monoclinic Pb$_3$Zn$_2$CdS$_3$Se$_3$ (Cm) was studied in hybrid DFT (HSE06), where its mass density equals 5.836 g/cm3, its mean distance to the closest neighbouring atom equals 2.545 Å, its a-axis lattice constant equals 15.25 Å, its unit cell dimension b equals 4.232 Å, its c equals 10.58 Å and its conventional-cell β equals 93.75 deg. Within DFT (r2SCAN), Ru6Al5Si (Cmmm) is found to have a mass density of 8.144 g/cm3, a mean distance to the closest neighbouring atom of 2.543 Å, an a-axis lattice constant of 4.198 Å, a unit cell dimension b of 12.60 Å, a c of 5.934 Å and an avg. NN distance at the Si site (8 neighbors) of 2.532 Å. rock-salt YSe (Fm$\bar{3}$m) (uniaxial [001] strain of -0.8%) was studied in DFT (r2SCAN), where its mass density equals 5.870 g/cm3, its mean distance to the closest neighbouring atom equals 2.857 Å, its minimum first-shell coordination distance d$_{min}$ of Y equals 2.857 Å, its longest Y–neighbour distance in the first coordination sphere equals 2.883 Å and its average transverse strain equals 0.096 %. Within DFT (r2SCAN), tetragonal Ti$_5$Cu$_4$Pt (P4/mmm) is found to have a mass density of 7.807 g/cm3, a mean distance to the closest neighbouring atom of 2.658 Å, an a-axis lattice constant of 3.081 Å, a c of 15.43 Å and an average first-shell bond length around the Cu site of 2.755 Å. trigonal Ce$_2$NOCl (P3m1) (P3m1 ordering, 50% unlike pairs) was studied in DFT-PBEsol, where its mass density equals 6.159 g/cm3, its mean distance to the closest neighbouring atom equals 2.431 Å, its a-axis lattice constant equals 7.847 Å and its c equals 6.992 Å. Within DFT (r2SCAN), rhombohedral Y$_2$Se$_3$ (R$\bar{3}$) is found to have a mass density of 4.625 g/cm3, a mean distance to the closest neighbouring atom of 2.831 Å, an a-axis lattice constant of 7.142 Å, a c of 20.23 Å and an avg. NN distance at the Y site (6 neighbors) of 2.870 Å. In the lab, Y2Se3 (Fddd) shows a density of 5.13 g/cm³. Within DFT-PBEsol, monoclinic LaC$_2$ (C2/c) is found to have a mass density of 5.439 g/cm3, a mean distance to the closest neighbouring atom of 1.716 Å, an a-axis lattice constant of 6.742 Å, a unit cell dimension b of 4.356 Å, a c of 7.024 Å and a conventional-cell β of 105.3 deg. Experiment gives LaC2 (α, tetragonal, I4/mmm) a density of 5.35 g/cm³ (X-ray). Within DFT (r2SCAN), orthorhombic CuAg$_4$ (Immm) is found to have a mass density of 10.16 g/cm3, a mean distance to the closest neighbouring atom of 2.780 Å, an a-axis lattice constant of 2.877 Å, a unit cell dimension b of 3.893 Å, a c of 14.45 Å and an avg. NN distance at the Cu site (12 neighbors) of 2.805 Å. Within DFT-PBEsol, rhombohedral CrOsCo$_4$Al$_2$ (R$\bar{3}$m) is found to have a mass density of 9.407 g/cm3, a mean distance to the closest neighbouring atom of 2.458 Å, an a-axis lattice constant of 4.050 Å, a c of 19.83 Å and an avg. NN distance at the Os site (8 neighbors) of 2.484 Å. Within DFT-PBEsol, monoclinic Ru$_3$Ag$_2$Co$_2$ (C2/m) is found to have a mass density of 11.17 g/cm3, a mean distance to the closest neighbouring atom of 2.525 Å, an a-axis lattice constant of 11.75 Å, a unit cell dimension b of 2.653 Å, a c of 6.497 Å and a conventional-cell β of 110.8 deg. cubic NbPtCu$_4$ (F$\bar{4}$3m) ((001)-plane biaxial strain: +1.2%) was studied in DFT (r2SCAN), where its mass density equals 11.51 g/cm3, its mean distance to the closest neighbouring atom equals 2.520 Å, its minimum first-shell coordination distance d$_{min}$ of Pt equals 2.783 Å, its longest Pt–neighbour distance in the first coordination sphere equals 2.940 Å and its out-of-plane strain normal to (001) equals -1.047 %. trigonal Sn$_2$CdBr$_6$ (P$\bar{3}$1m) was studied in r2SCAN+rVV10, where its mass density equals 4.709 g/cm3, its mean distance to the closest neighbouring atom equals 2.846 Å, its a-axis lattice constant equals 7.299 Å, its c equals 6.338 Å and its avg. NN distance at the Sn site (6 neighbors) equals 2.989 Å. Within DFT (r2SCAN), monoclinic Li$_2$ZnSiS$_2$Te$_2$ (C2) is found to have a mass density of 3.789 g/cm3, a mean distance to the closest neighbouring atom of 2.339 Å, an a-axis lattice constant of 13.06 Å, a unit cell dimension b of 5.689 Å, a c of 5.466 Å and a conventional-cell β of 113.0 deg. cubic YPd$_2$ (Fd$\bar{3}$m) was studied in DFT (r2SCAN), where its mass density equals 8.931 g/cm3. Within DFT-PBEsol, full-Heusler ZrCo$_2$Ga ((001)-plane biaxial strain: -1%) is found to have a mass density of 8.750 g/cm3, a mean distance to the closest neighbouring atom of 2.581 Å, a minimum first-shell coordination distance d$_{min}$ of Co of 2.581 Å, a longest Co–neighbour distance in the first coordination sphere of 2.581 Å and an out-of-plane strain normal to (001) of 1.140 %. Within DFT (r2SCAN), trigonal TaMo$_2$Si$_3$C$_6$ (P3m1) is found to have a mass density of 6.220 g/cm3, a mean distance to the closest neighbouring atom of 1.942 Å, an a-axis lattice constant of 3.163 Å, a c of 16.31 Å and an avg. NN distance at the Ta site (4 neighbors) of 2.045 Å. hexagonal ScGa$_2$ (P6/mmm) was studied in DFT (r2SCAN), where its mass density equals 5.829 g/cm3, its mean distance to the closest neighbouring atom equals 2.637 Å, its a-axis lattice constant equals 4.276 Å, its c equals 3.317 Å and its avg. NN distance at the Ga site (3 neighbors) equals 2.469 Å. Within DFT-PBEsol, orthorhombic Co$_2$Ni$_3$Al$_4$ (Pmmm) is found to have a mass density of 5.290 g/cm3, a mean distance to the closest neighbouring atom of 2.375 Å, an a-axis lattice constant of 4.028 Å, a unit cell dimension b of 4.029 Å, a c of 7.773 Å and an avg. NN distance at the Ni site (10 neighbors) of 2.435 Å. Within DFT (r2SCAN), NaCl-type SnTe (uniaxial [001] strain of -0.8%) is found to have a mass density of 6.361 g/cm3, a mean distance to the closest neighbouring atom of 3.162 Å, a minimum first-shell coordination distance d$_{min}$ of Te of 3.162 Å, a longest Te–neighbour distance in the first coordination sphere of 3.189 Å and an average transverse strain of 0.022 %. Experiment gives unstrained SnTe (NaCl structure, Fm-3m) a density of 6.51 g/cm³. CaRh2Sn7 (I4/mmm) was studied in DFT (r2SCAN), where its mass density equals 7.669 g/cm3, its mean distance to the closest neighbouring atom equals 2.852 Å, its a-axis lattice constant equals 4.593 Å, its c equals 22.11 Å and its avg. NN distance at the Rh site (8 neighbors) equals 2.766 Å. Within rVV10, trigonal MoPt$_2$Se$_5$Te (P3m1) is found to have a mass density of 8.087 g/cm3, a mean distance to the closest neighbouring atom of 2.596 Å, an a-axis lattice constant of 3.733 Å, a c of 17.16 Å and an avg. NN distance at the Mo site (6 neighbors) of 2.717 Å. tetragonal Fe$_5$Sn (P4/mmm) was studied in DFT (r2SCAN), where its mass density equals 8.226 g/cm3, its mean distance to the closest neighbouring atom equals 2.547 Å, its a-axis lattice constant equals 3.102 Å, its c equals 8.349 Å and its avg. NN distance at the Sn site (8 neighbors) equals 2.742 Å. orthorhombic NaCuZrTe$_3$ (Cmcm) was studied in DFT (r2SCAN), where its mass density equals 5.708 g/cm3, its mean distance to the closest neighbouring atom equals 2.761 Å, its a-axis lattice constant equals 4.080 Å, its unit cell dimension b equals 14.68 Å, its c equals 10.89 Å and its average first-shell bond length around the Te site equals 2.597 Å. Within rVV10, orthorhombic ordered TiS$_{0.5}$Se$_{1.5}$ (Pmm2) is found to have a mass density of 4.575 g/cm3, a mean distance to the closest neighbouring atom of 2.556 Å, an a-axis lattice constant of 3.493 Å, a unit cell dimension b of 12.53 Å, a c of 6.048 Å and an avg. NN distance at the Ti site (6 neighbors) of 2.569 Å.